First-principles data

| Compound | Functional | C-H distance in the transition state (breaking bond) [Å] | Magnitude of the transition state's imaginary frequency (rigid slab) [cm-1] | Net Bader charge on the adsorbate in the transition state [e] | Zero-point correction to the forward barrier [eV] |
|---|---|---|---|---|---|
| *CH2C(O)CHC(CH)O → *CH2C(O)CHC(C)O + *H over Ru(0001) | rev-vdW-DF2 | 1.62 | 849 | -1.40 | -0.12 |
| dissociation of adsorbed NCH2CH2N into adsorbed NCH2CHN and H on the Al/Ni-terminated NiAl(110) surface | rev-vdW-DF2 | 1.63 | 787 | -2.70 | -0.17 |